| Crystal | Case | Theory | Hole mass (harmonic mean over directions) [m_e] |
|---|---|---|---|
| WMoSe2Te2 | isolated sheet | r²SCAN | 0.607 |